DFT results

| formula | symmetry | system | theory | remark | highest zone-center phonon frequency [cm⁻¹] |
|---|---|---|---|---|---|
| TiNbAl4 | F-43m | on the lattice of LuNbAl4 | MACE-MPA-0 (machine-learned potential) | without LO-TO splitting | 377 |
| MoN<sub>3</sub>TiZr | No. 44 | - | PBEsol | without LO-TO splitting | 562 |
| Ni<sub>5</sub>Zr | No. 65 | +0.8% uniaxial deformation along [010] | r2SCAN | without LO-TO splitting | 261 |
| Sn5GeSi3C | Cm | -3% biaxial strain in the (001) plane | PBEsol | without LO-TO splitting | 555 |